{"formula": "TiPt3CuAg", "sg": "Pm", "xc": "MS-PBEl", "remark": "doubtful: it includes the strain energy of another functional's geometry", "energy of mixing from TiPt3Ag2 and TiPt3Cu2 in the Cmmm structure [meV/atom]": 17.52}